First-principles data

PET-OMAD-S (machine-learned potential) run on B2 ScCu finished: Hill shear modulus = 40.73 GPa, Young's modulus E in the Hill approximation = 106.2 GPa, c11 = 126.0 GPa, c12 = 72.51 GPa, c44 = 53.98 GPa, Poisson's ratio (Voigt–Reuss–Hill average) = 0.304